* BiTh2O2 (I4/mmm): r2SCAN density 11.06 g/cm³, cohesive energy 6.80 eV/atom, states at Fermi level 0.022 per eV per atom
* Ra2Pt2Ag (Immm): r²SCAN+rVV10 density 11.59 g/cm³, energy above competing phases 36 meV/atom, cohesive energy 4.30 eV/atom, states at Fermi level 0.32 per eV per atom
* AlCl3 (C2/m): r²SCAN+rVV10 density 2.51 g/cm³, energy above competing phases -531 meV/atom, cohesive energy 3.78 eV/atom [experiment: density = 2.44 g/cm³ (D015), cohesive energy = 1395.6 kJ/mol (298 K, standard enthalpy of atomisation)]
* cubic perovskite CsHgF3: r²SCAN+rVV10 density 6.85 g/cm³, energy above competing phases -16 meV/atom, cohesive energy 3.09 eV/atom
* PbY2Th2O6 (I4/mmm): r2SCAN density 8.12 g/cm³, energy above competing phases 18 meV/atom, cohesive energy 7.18 eV/atom, states at Fermi level 0.11 per eV per atom
* NiGaSb (F-43m): r2SCAN density 7.85 g/cm³, energy above competing phases 80 meV/atom, cohesive energy 3.57 eV/atom, states at Fermi level 0.34 per eV per atom
* Bi4Si9O24 (P-6): r2SCAN density 4.80 g/cm³, energy above competing phases 19 meV/atom, cohesive energy 5.79 eV/atom
* CaHgOBr2 (P21/c): r2SCAN density 5.58 g/cm³, energy above competing phases 34 meV/atom, cohesive energy 3.23 eV/atom